DFT results

1. Fe6AlGaSi4 [I4/mmm, no. 139]: LDA (remark: doubtful: it includes the strain energy of another functional's geometry) mixing energy relative to Fe3AlSi2 and Fe3GaSi2 in the P4/mmm structure -1.511 meV/atom